1. orthorhombic Sc1 Se3 in Cmcm: optB86b-vdW formation energy -1.07 eV/atom
2. triclinic Cu2 S2 Si1 Te2 Zn1 in P1: HSE06+D3 theoretical minimum vertical gap between the valence and conduction bands 2.30 eV, theoretical fundamental gap including spin–orbit effects 2.19 eV, theoretical density 5.29 g cm⁻³, signed distance to the hull of all other phases (positive above) 32 meV atom⁻¹
3. hexagonal H1 Sc1 Sn1 in P-6m2: r²SCAN magnetization M 0.00 μB/atom
4. cubic N4 Y1 Zr3 (100) in Pm-3m: r²SCAN (remark: on the ZrN side of (100), O next to Zr, H to N and Zr) r2SCAN activation energy for dissociation of adsorbed H2O 0.10 eV, transition-state (TS) energy for H2O splitting at the r2SCAN level -0.614 eV
5. Ti4NiAl11 in P4mm, (001) surface: r²SCAN γ_surf 1.57 J/m²
6. tetragonal Ag1 Bi2 Ca1 (001) in P4/nmm: RPBE RPBE ΔE_ads(*H) 0.44 eV
7. orthorhombic ordered Hf0.25Zr0.75N in Cmmm: r²SCAN theoretical density 8.83 g cm⁻³, signed distance to the hull of all other phases (positive above) 33 meV atom⁻¹, E_coh per atom 7.25 eV/atom, density of states at the Fermi level 0.32 per eV per atom
8. orthorhombic Ag7 Cr8 Hf8 S32 Sn1 (001) in Fmm2: r²SCAN γ_surf 0.58 J/m²
9. monoclinic As2 H4 N1 O7 Sc1 in P2_1/c: r²SCAN position of the hole polaron level relative to the valence band edge 2.46 eV, self-trapped hole (STH) binding energy 0.961 eV
10. AgCu2PS4 in Pmn21: HSE06 theoretical minimum vertical gap between the valence and conduction bands 2.62 eV
11. In2Ti2O7 in C2/m: G₀W₀@r2SCAN theoretical electronic energy gap Eg in the G0W0 approximation 5.28 eV
12. orthorhombic Mg5 Si2 Sr1 in Immm: r2SCAN+rVV10 Wulff shape elongation 1.05, equilibrium morphology flatness 1.01, largest {hkl} Wulff area fraction 35 %, average surface energy γ_avg of the Wulff particle 0.852 J/m², formation energy E_f of 5 nm NPs -0.070 eV/atom, Wulff crystal sphericity 0.94
13. TiMnIr2 in P4/mmm: r²SCAN √⟨v_F²⟩ 5.39 10⁵ m/s, a-axis plasma frequency 3.46 eV, b-axis plasma frequency 3.46 eV, ħω_p,c 4.92 eV
14. tetragonal C4 Mo1 Ta4 in I4/m: PBEsol formation energy -0.63 eV/atom
15. orthorhombic As3 S1 Sc4 (010) in Cmmm: r²SCAN (remark: on the Sc2AsS side of (010), N next to Sc, H to As) r2SCAN activation energy for dissociation of adsorbed NH3 1.61 eV, r2SCAN NH3(g) dissociative chemisorption barrier 0.64 eV, transition-state (TS) energy for NH3 splitting at the r2SCAN level 0.641 eV
16. triclinic Ag1 As1 O3 in P-1: r²SCAN formation energy -0.93 eV/atom